Computed values

crystal; symmetry; functional; remark; energy of mixing from RbNa5As2 and CsNa5As2 in the P3m1 structure [meV/atom]
As₆Cs₂Na₁₅Rb; P31m, No. 157; DFT-HSE06; doubtful: it includes the strain energy of another functional's geometry; 1.663